With r2SCAN, we obtain for tetragonal Ni2B (dinickel boride) (I4/mcm) a B NQCC (absolute value) of 0.785 MHz and a highest nuclear quadrupole resonance frequency of boron of 0.392 MHz. Calculations on orthorhombic TiSnO4 (Cmmm) with GW (G0W0@r²SCAN) yield a calculated bandgap of 3.7 eV. Calculations on AlCrW2O8 (P2/c) with r²SCAN+U yield an n-type DOS effective mass of 5.5 m0, a Nc at room temperature of 3.2e+20 cm⁻³, an energy difference from the first conduction band to the next with the same spin of 0.13 eV, a valence-band hole effective mass of 16 m0, a hole density-of-states effective mass of 9.4 m0 and a NV (300 K) of 7.2e+20 cm⁻³. With r2SCAN, we obtain for tetragonal Ta4Nb4V (I4/mmm) a mean atomic volume of 18 A^3/atom. Calculations on triclinic Ag2InAsS4 (P1) with r2SCAN yield an elastic constant C11 of 46.3 GPa, an elastic constant C12 of 29.9 GPa, an elastic constant C13 of 24.6 GPa, an elastic constant C22 of 61.8 GPa, an elastic constant C23 of 34.0 GPa and an elastic constant C33 of 78.9 GPa. Calculations on AgS2O6F2 (P21/c) with r2SCAN yield a bulk modulus B0 of 18 GPa. With HSE06, we obtain for trigonal Li2HfBr6 (P-31c) a calculated bandgap of 4.3 eV. With r2SCAN, we obtain for YNbN2 (P63/mmc) an elastic constant C11 of 452 GPa, an elastic constant C12 of 142 GPa, an elastic constant C13 of 128 GPa, an elastic constant C33 of 524 GPa and an elastic constant C44 of 170 GPa. Calculations on rhombohedral CsCeZn2Br8 (R-3) with r²SCAN+U yield an opposite-spin valence band edge below the VBM of 0.30 eV and a CBM offset between the two spin channels of 0.85 eV. Calculations on trigonal CaV2O6 (calcium metavanadate) (P-31m) with r2SCAN yield a V 3d electron count per atom (filled states) of 2.8, an occupied V 3d band center relative to the valence band maximum of -3.54 eV, an O 2p electron count per atom (filled states) of 4.8 and an occupied O 2p band center relative to the valence band maximum of -2.17 eV. Calculations on hexagonal Ca2AuAl3 (P63/mmc) with r2SCAN yield an E_f of -0.5 eV atom⁻¹. Calculations on tetragonal Ba2Cu4BiSb3 (P-4m2) with r2SCAN yield a calculated bandgap of 0.0 eV. Calculations on orthorhombic La2CuAu3 (Fmmm) with r2SCAN yield an abs. cross section per particle volume (small sphere in water, 400–700 nm) of 31 μm²/μm³ and an abs. cross section per particle volume (small sphere in water, 700–1350 nm) of 4.2 μm²/μm³. With r2SCAN, we obtain for MgZn4Ga5 (C2/m) (remark: elastically unstable) a density ρ of 5.91 g/cm3. With r2SCAN, we obtain for cubic ordered Zn2In0.5Ga0.5 (F-43m) an E_f of 0.1 eV atom⁻¹. With r²SCAN+U, we obtain for monoclinic DyFeGe2O7 (C2/m) an E_f of -2.4 eV atom⁻¹. Calculations on CaZn(TeO3)2 (C2/c) with r²SCAN+rVV10 yield an E above hull of 77 meV/atom, a cohesive energy of 4.31 eV atom⁻¹, a density ρ of 4.50 g/cm3 and a ΔEf with SOC of -1.701 eV atom⁻¹. Calculations on SrSn2 (P-3m1) with r2SCAN yield a reflectance at 450 nm of 51 %, a reflectance at 550 nm of 52 %, a reflectance at 633 nm of 50 % and a reflectance at 650 nm of 49 %. Calculations on SrPt2Zn (R-3m) with r2SCAN yield an E_f of -0.9 eV atom⁻¹. With r2SCAN, we obtain for trigonal ordered Ba0.75Sr0.25Mg2 (P3m1) an abs. cross section per particle volume (small sphere in water, 400–700 nm) of 29 μm²/μm³ and an abs. cross section per particle volume (small sphere in water, 700–1350 nm) of 4.4 μm²/μm³. Calculations on monoclinic LiNpF6 (C2/m) with r²SCAN+U yield an E_f of -3.4 eV atom⁻¹. With r²SCAN+rVV10, we obtain for Cu3ZrTe4 (P-43m) a reflectance at 450 nm of 39 %, a reflectance at 550 nm of 34 %, a reflectance at 633 nm of 26 % and a reflectance at 650 nm of 24 %. With r²SCAN+rVV10, we obtain for monoclinic CaLa2ZrAs4 (P2/m) a lightness in the CIE L*a*b* color space of 67, an a* value of 3, a CIE 1976 b* coordinate of 2 and a CIE 1976 a,b chroma of 4. Calculations on tetragonal Ag2HgSnS4 (I-42m) with r²SCAN+rVV10 yield a S NQCC (absolute value) of 17.5 MHz and a highest nuclear quadrupole resonance frequency of sulfur of 9.68 MHz.